Calculated properties

Compound	Space group	Functional	Volume [Å³ per atom]
tetragonal CrAlSi2	#136	DFT-r2SCAN	14.8
trigonal CaMgCu2As2	#164	DFT-PBE	18.5